crystal  case  functional  remark  reaction energy (each species adsorbed separately) [eV]
CH3CH2OH* → CH3CH2O* + H* step on rhodium(111) carrying 2.5 preadsorbed N,N'-dimethylacetamidinate (Me-amd) ligands per nm²  1.57 nm² cell, Me-amd: N,N'-dimethylacetamidinate  r2SCAN+rVV10//rev-vdW-DF2  not checked against measurements; the slab's lower magnetic state isn't used  -0.30
decomposition of surface-bound H2O to surface-bound OH and H on Ru(0001) with 2.9 coadsorbed PF3 per nm²  1.02 nm² cell  optB88-vdW//rev-vdW-DF2  not checked against measurements  -0.32
decomposition of surface-bound HCOOH to surface-bound HCOO and H on Ir(211) with 9.1 coadsorbed CO per nm²  1.09 nm² cell  rev-vdW-DF2  not checked against measurements  -0.54